Calculations on the reaction of water with GeH(GeH3)F-H (a cluster model for germanium) that breaks the Ge-H bond in aqueous solution (associative pathway in pure water, 3 extra explicit H2O) with r²SCAN-D4/SMD//B3LYP-D4 (remark: this method missed its lab check) yield a reactant-complex free energy at 25 °C, referenced to the free reactants of 19.9 kJ mol⁻¹, a ΔG_IM relative to the sum of the isolated reactants (adduct intermediate, T = 25 °C) of 14.9 kJ mol⁻¹, a ΔG(separated reactants → TS2) at 25 °C (4 H transfers with Ge–H bond breaking) of 114.7 kJ mol⁻¹ and a ΔG(separated reactants → product complex) at 25 °C of -6.0 kJ mol⁻¹.
With ωB97M-V/SMD//B3LYP-D4, we obtain for the aqueous cleavage of the In-As bond of In(OH)2(H2O)-AsH2 (a cluster model of InAs) by HBr (3 further explicit waters, etchant at 1 mol/L, its parts already together, a path on which the metal first binds the new group) (remark: this method missed its lab check; includes the metal's uptake of water; the metal may hold too few waters) a reactant-complex free energy at 25 °C, referenced to the free reactants of -57.1 kJ mol⁻¹, a first transition-state free energy referenced to the reactants at infinite separation (indium–bromine bond formation, 25 °C) of -37.8 kJ mol⁻¹, a free energy of intermediate 1 (bond not yet cleaved, new ligand other than water bound to the metal) at 25 °C with respect to the separated reactants of -74.5 kJ mol⁻¹, a ΔG‡ of TS2 (3 H transfers) measured from the separated reactants at 25 °C of 28.3 kJ mol⁻¹, a Gibbs free energy of the second intermediate (bond intact, new non-water ligand on the metal) relative to the separated reactants at 25 °C of -20.1 kJ mol⁻¹ and a free energy at 25 °C of the third activated complex (cleavage of the In-As bond) with the separated reactants taken as zero of -8.8 kJ mol⁻¹.
With ωB97M-V/SMD//B3LYP-D4, we obtain for the splitting of Si(GeH3)2(OH)-SiH3 (a cluster standing in for SiGe) at its Si-Si bond by HF in water (plus 3 explicit H2O, etchant conc. 1 M, proceeding associatively) (remark: this method missed its lab check) a reactant-complex free energy at 25 °C, referenced to the free reactants of 20.3 kJ mol⁻¹, a free energy of TS1 with respect to the isolated reactants at 25 °C (Si–F formation with 2 H transfers) of 60.2 kJ mol⁻¹, a ΔG_IM relative to the sum of the isolated reactants (adduct intermediate, T = 25 °C) of 55.6 kJ mol⁻¹, a relative Gibbs energy of TS2 at 25 °C (Si-Si bond cleavage and 2 H transfers, separated reactants = 0) of 94.2 kJ mol⁻¹ and a ΔG(separated reactants → product complex) at 25 °C of -89.8 kJ mol⁻¹.
With LC-ωPBE-D3(BJ)/SMD//B3LYP-D4, we obtain for F⁻ attack on a Ge(SiH3)2(OH)-SiH3 cluster representing SiGe with Ge–Si bond rupture in aqueous medium (plus 3 explicit H2O, etchant conc. 1 M, proceeding associatively) (remark: this method missed its lab check) a reactant-complex free energy at 25 °C, referenced to the free reactants of 25.3 kJ mol⁻¹, a G(first intermediate, adduct) − G(separated reactants) at 25 °C of 40.5 kJ mol⁻¹, a Gibbs free energy of TS2 (Ge–Si bond cleavage) relative to the separated reactants at 25 °C of 160.3 kJ mol⁻¹, a second-intermediate free energy referenced to the free reactants (bond broken, entering group bonded to the centre, 25 °C) of 151.4 kJ mol⁻¹, a free energy of the third activated complex (H transfer) relative to the sum of the individual reactant free energies at 25 °C of 157.7 kJ mol⁻¹ and a ΔG(separated reactants → product complex) at 25 °C of 42.7 kJ mol⁻¹.
With LC-ωPBE-D3(BJ)/SMD//B3LYP-D4, we obtain for the aqueous cleavage of the Ge-O bond of GeCl2(OH)-OGeH3 (a cluster model of GeO2) by HF (3 further explicit waters, etchant at 1 mol/L, associative path) (remark: this method missed its lab check) a reactant-complex free energy at 25 °C, referenced to the free reactants of 19.1 kJ mol⁻¹, a free energy of TS1 with respect to the isolated reactants at 25 °C (Ge–F formation with 2 H transfers) of 34.1 kJ mol⁻¹, a G(first intermediate, adduct) − G(separated reactants) at 25 °C of 23.2 kJ mol⁻¹, a G(TS2) − G(separated reactants) for H transfer at 25 °C of 22.6 kJ mol⁻¹, a Gibbs free energy change from the separated reactants to the second intermediate, an adduct, at 25 °C of 21.7 kJ mol⁻¹ and a ΔG(separated reactants → product complex) at 25 °C of 24.0 kJ mol⁻¹.
Calculations on the aqueous cleavage of the Si-O bond of Si(CH3)3-OSi(OH)3 (a cluster model of a silylated oxide or low-k film) by HF2⁻ with NH4⁺ (with 3 extra waters treated explicitly, 1 mol L⁻¹ preassembled etchant, direct pathway involving no adduct) with ωB97M-V/SMD//B3LYP-D4 (remark: this method missed its lab check) yield a reactant-complex free energy at 25 °C, referenced to the free reactants of 14.5 kJ mol⁻¹, a Gibbs energy of activation Δ‡G at 25 °C referenced to the separated reactants (Si–F bond making, Si–O bond breaking, hydrogen transfer) of 77.3 kJ mol⁻¹ and a ΔG(separated reactants → product complex) at 25 °C of 16.7 kJ mol⁻¹.
With ωB97M-V/SMD//B3LYP-D4, we obtain for the InCl2(H2O)-AsH2 + Br2 reaction in water (In–As bond oxidation, cluster model of InAs) (concerted oxidation with 3 additional explicit waters, etchant concentration 1 mol L⁻¹) (remark: this method missed its lab check; includes the metal's uptake of water; the metal may hold too few waters) a reactant-complex free energy at 25 °C, referenced to the free reactants of 15.7 kJ mol⁻¹ and a ΔG(separated reactants → product complex) at 25 °C of -187.8 kJ mol⁻¹.
With ωB97M-V/SMD//B3LYP-D4, we obtain for the aqueous cleavage of the Si-O bond of Si(CH3)(OH)2-OSi(OH)3 (a cluster model of a low-k organosilicate) by OH⁻ (3 further explicit waters, etchant at 1 mol/L, associative path) (remark: this method missed its lab check) a reactant-complex free energy at 25 °C, referenced to the free reactants of -21.0 kJ mol⁻¹, a first transition-state free energy with respect to infinitely separated reactants (silicon–oxygen bond formation and hydrogen transfer, 25 °C) of 37.9 kJ mol⁻¹, a ΔG_IM relative to the sum of the isolated reactants (adduct intermediate, T = 25 °C) of 17.8 kJ mol⁻¹, a Gibbs free energy of TS2 (Si–O bond cleavage) relative to the separated reactants at 25 °C of 32.6 kJ mol⁻¹ and a ΔG(separated reactants → product complex) at 25 °C of -8.3 kJ mol⁻¹.
With LC-ωPBE-D3(BJ)/SMD//B3LYP-D4, we obtain for the aqueous cleavage of the Si-N bond of SiH(NH2)2-NHSiH3 (a cluster model of hydrogen-rich nitride or polysilazane) by HF with H3O⁺ (3 further explicit waters, etchant at 1 mol/L, its parts already together, associative path) (remark: this method missed its lab check) a reactant-complex free energy at 25 °C, referenced to the free reactants of -27.4 kJ mol⁻¹, a free energy of TS1 with respect to the isolated reactants at 25 °C (Si–F formation with 4 H transfers) of -19.4 kJ mol⁻¹, a G(first intermediate, adduct) − G(separated reactants) at 25 °C of -106.7 kJ mol⁻¹, a ΔG(separated reactants → transition state 2) for forming the Si–O bond at 25 °C of -86.8 kJ mol⁻¹, a Gibbs free energy change from the separated reactants to the second intermediate, an adduct, at 25 °C of -105.7 kJ mol⁻¹ and a G(TS3, 3 H transfers) − ΣG(isolated reactants) at 25 °C of -87.3 kJ mol⁻¹.
With PBE0-D3(BJ)/SMD//B3LYP-D4, we obtain for the aqueous cleavage of the Si-Si bond of SiH(OH)-SiH2 in the ring SiH(OH)(SiH2)4 (a cluster model of amorphous silicon) by water (microsolvated by 3 additional waters, in pure water, direct adduct-free channel) (remark: this method missed its lab check) a reactant-complex free energy at 25 °C, referenced to the free reactants of 8.4 kJ mol⁻¹, a Gibbs energy of activation Δ‡G at 25 °C for step 1 (silicon–oxygen bond formation, silicon–silicon bond cleavage and hydrogen transfer) referenced to the separated reactants of 84.7 kJ mol⁻¹, a free energy at 25 °C of the bond-cleaved intermediate with a new group on the centre, relative to the isolated reactants of 61.0 kJ mol⁻¹, a ΔG‡ of TS2 (2 H transfers) measured from the separated reactants at 25 °C of 62.0 kJ mol⁻¹ and a ΔG(separated reactants → product complex) at 25 °C of -71.9 kJ mol⁻¹.
With LC-ωPBE-D3(BJ)/SMD//B3LYP-D4, we obtain for the aqueous cleavage of the Sn-O bond of Sn(OH)3-OSn(OH)3 (a cluster model of SnO2) by HF2⁻ (1 further explicit water, etchant at 1 mol/L, a path on which the metal first binds the new group) (remark: this method missed its lab check; includes the metal's uptake of water; the metal may hold too few waters; with so few waters the separated reactants lie too high, so the etchant seems too reactive; forms with a further bridge, which can be much lower, were left out) a reactant-complex free energy at 25 °C, referenced to the free reactants of -21.4 kJ mol⁻¹, a first transition-state free energy referenced to the reactants at infinite separation (tin–fluorine bond formation, 25 °C) of -12.6 kJ mol⁻¹, a free energy of intermediate 1 (bond not yet cleaved, new ligand other than water bound to the metal) at 25 °C with respect to the separated reactants of -50.7 kJ mol⁻¹, a G(TS2) − G(separated reactants) for H transfer at 25 °C of -44.2 kJ mol⁻¹, a Gibbs free energy of the second intermediate (bond intact, new non-water ligand on the metal) relative to the separated reactants at 25 °C of -68.9 kJ mol⁻¹ and a Gibbs free energy change from the separate reactants to transition state 3 (forming the Sn–F bond and transferring H) at 25 °C of -51.1 kJ mol⁻¹.
With ωB97M-V/C-PCM//B3LYP-D4, we obtain for the aqueous cleavage of the Si-Si bond of SiH(OH)-SiH2 in the ring SiH(OH)(SiH2)3 (a cluster model of amorphous silicon) by HF (plus 3 explicit H2O, etchant conc. 1 M, proceeding associatively) (remark: this method missed its lab check) a reactant-complex free energy at 25 °C, referenced to the free reactants of 22.3 kJ mol⁻¹, a first transition-state free energy with respect to infinitely separated reactants (silicon–fluorine bond formation and hydrogen transfer, 25 °C) of 60.9 kJ mol⁻¹, a G(first intermediate, adduct) − G(separated reactants) at 25 °C of 48.8 kJ mol⁻¹, a G(TS2) − G(separated reactants) for the Si–Si bond-breaking step at 25 °C of 61.0 kJ mol⁻¹, a second-intermediate free energy referenced to the free reactants (bond broken, entering group bonded to the centre, 25 °C) of 24.1 kJ mol⁻¹ and a ΔG(separated reactants → product complex) at 25 °C of -136.1 kJ mol⁻¹.